ZrOTe in No. 129
functional: r²SCAN+rVV10
bulk modulus: 56 GPa